Calculations on an O atom (bonded to 3 In and 1 Zn; 3.26 Å from the defect) at interstitial H (charge -1; as a hydroxyl; nearest metals Ga at 2.4 Å, Zn at 2.6 Å, Ga at 2.6 Å, In at 2.7 Å and In at 2.9 Å) in amorphous InGaZnO4 cooled from the melt at 3 K/ps with HSE06 on r2SCAN geometries (remark: such values missed their lab check; a learned potential made the glass; metals trap two of the electrons, and in HSE06 such forms are almost never as stable as charge +1; includes a lasting rearrangement of the glass) yield a quadrupole coupling C_Q of ¹⁷O of -1.96 MHz.

Calculations on AlClF* dissociation to AlCl* + F* on the NiAl(110) surface exposing both Al and Ni with RPBE//rev-vdW-DF2 yield an activation barrier from the adsorbed reactant of 0.72 eV.

With RPBE-D3//r2SCAN+rVV10, we obtain for adsorption system of GaCl3 on hydroxylated HfO2(-111) (monoclinic phase), 2.3 terminal and 2.3 bridging OH nm^-2 (0.76 intact molecules per nm²) (remark: not checked against measurements; counts from the monomer, though the vapour can be largely dimers) an adsorption energy (negative if bound) of -2.09 eV.

With RPBE ΔSCF on r2SCAN+rVV10 geometries, we obtain for a C atom (bonded to 2 H and C, and to Si and Ti of the surface; one of 2 alike) of intact adsorbed C2H4 on clean C54-TiSi2(001) slab (adsorbate coverage of 0.64 per nm²) (remark: not checked against measurements; the thin slab distorts; the surface is metastable, as it has a lower form) a core-level C 1s binding-energy shift (relative to C bonded to 2 H and C in gaseous C2H4, after adding the adsorbate-free surface's work function) of -2.71 eV.

With PBEsol on HSE06 geometries, we obtain for the nitrogen–vacancy centre in C (Fd-3m, No. 227) (charge -1, spin 1, about C3v symmetry, nucleus: C with 3 C at 1.49 to 1.50 Å, with the most spin, mean of 3 alike) an isotropic ¹³C hyperfine coupling a of 115 MHz, an axial ¹³C hyperfine coupling b (A∥ = a + 2b) of 25.4 MHz and a net spin on the atom (in its Voronoi cell) of 0.485 electrons.

Calculations on the reaction InBr3(C2H4)⁺(g) → InBr2(C2H4)⁺(g) + Br(g) with ωB97M-V//ωB97X-D3(BJ) (remark: not checked against measurements) yield a dissociation energy at 0 K of 0.75 eV.

Calculations on solid-phase Ga(C4H10O)Cl3 (with C4H10O given by the SMILES CCOCC) (hypothetical molecular crystal isostructural with its aluminum counterpart, space group P21/c, 4 formula units per primitive cell) with PBE0-D4//rev-vdW-DF2 (remark: the same calculation in rev-vdW-DF2 missed its lab check on differences between like compounds; melting and decomposition are ignored; this method overstates metal-organics' vapor pressures, on average over tenfold) yield a log10 of the vapor pressure in Pa (25 °C) of 0.6, a log10 of the vapor pressure in Pa (75 °C) of 2.7, a log10 of the vapor pressure in Pa (125 °C) of 4.3 and a sublimation temperature at a vapor pressure of 1 Torr of 333 K.

With ωB97M-V//ωB97X-D3(BJ), we obtain for the reaction COCl2⁺(g) → CCl2(g) + O⁺(g) (remark: not checked against measurements; unsure, as CCSD(T) disagrees) a dissociation energy at 0 K of 9.57 eV.